Computed values

With DFT-r2SCAN, we obtain for carbon on the arsenic sublattice at the As-core 30° Shockley partial dislocation in BAs (F-43m) (Burgers vector 1/6⟨112⟩, line along ⟨110⟩, glide plane (111), core structure: glide set, with its core atoms paired along the line, one defect per 13.5 Å of line) a distance from C to its nearest atom (in the bulk, charge -1) of 1.72 Å and a Löwdin charge of C (in the bulk, charge -1) of -0.32 e.